Calculated properties

gas-phase dissociation Ni(CO)3(py) → Ni(CO)3 + pyridine, py: pyridine by B2GP-PLYP-D3(BJ)//ωB97X-D3(BJ) (remark: not checked against measurements) => bond dissociation energy at 0 K 1.27 eV
α-cristobalite SiO2(101) with 4.9 single silanols per nm², etch step (*O)3Si(CH3) + HF(g) → (*O)2SiF(CH3) + *OH (HF breaking the Si-O back bond), 1.63 nm² cell by transition-state theory on HSE06-D3(BJ)//r²SCAN+rVV10 with a CCSD(T) cluster correction (remark: r2SCAN+rVV10 missed its lab check on barriers) => log10 of the rate of crossing the barrier in s⁻¹ (from the gas at 1 Torr, per free site, 25 °C) -17.5, log10 of the rate of crossing the barrier in s⁻¹ (from the gas at 1 Torr, per free site, 250 °C) -9.0, log10 of the rate of crossing the barrier in s⁻¹ (from the gas at 1 Torr, per free site, 600 °C) -4.4, log10 of the rate constant of crossing the barrier in s⁻¹ (from the adsorbed state, 25 °C) -16.3, log10 of the rate constant of crossing the barrier in s⁻¹ (from the adsorbed state, 250 °C) -4.1, log10 of the rate constant of crossing the barrier in s⁻¹ (from the adsorbed state, 600 °C) 2.5